First-principles data

At the PBEsol level, Ta2AgLiSe6 in R3 shows a cell volume per atom of 22 A^3/atom.
According to PBEsol, Cd2ZnS2Te in P3m1 has a cell volume per atom of 26 A^3/atom.